C4H7O3N (space group No. 7) | r2SCAN+rVV10 | valence-band separation Ev1 − Ev2: 0.00 eV
Lu2(CN2)3 (space group No. 155) | r2SCAN | valence-band separation Ev1 − Ev2: 0.07 eV
Cs2SiH4F2 (space group No. 12) | r2SCAN | valence-band separation Ev1 − Ev2: 2.12 eV
Na2Ti(PO4)2 (space group No. 147) | r2SCAN | valence-band separation Ev1 − Ev2: 0.00 eV
Ti2O(PO4)2·2H2O (space group No. 2) | r2SCAN | valence-band separation Ev1 − Ev2: 0.09 eV
CaIn2I4 (space group No. 12) | r2SCAN+rVV10 | valence-band separation Ev1 − Ev2: 0.46 eV
NaSn2(PO4)3 (space group R-3c) | r2SCAN | valence-band separation Ev1 − Ev2: 0.04 eV
Na2TiWO6 (space group No. 99) | r2SCAN | valence-band separation Ev1 − Ev2: 0.16 eV